Simulation summary

Lu4Sr3O9 in R3, neutral Lu_Sr center (site 1 of 3), relative to the pure elements, supercell of 32 atoms; DFT (r2SCAN); defect formation energy 1.07 eV
Mn8TaZr3 in Cm, Re_Mn center (site 3 of 4), 1/24 substitution; DFT (PBEsol); lattice constant a 8.409 Å; lattice constant b 4.899 Å; lattice constant c 8.488 Å; mean distance from the doped site to its 6 nearest neighbours 2.485 Å; change in volume per atom 1.215 %
LuLiTe2 in P-3m1; SCAN+rVV10; volume 27.2 Å³/atom
SnRhLa in P31m, Bi_Sn center, 1/9 substitution; hybrid DFT (HSE06); density of states within about 0.4 eV of the Fermi level 0.496 states/eV per atom